Computed values

vdW-DF3-opt1 gives trigonal Sc$_{2}$CF$_{2}$ (space group P$\bar{3}$m1) an electron band mass of 0.59 m_e. r2SCAN+rVV10 predicts that Sc2CrF8 (space group C2/m) has an electron band mass of 2.31 m_e.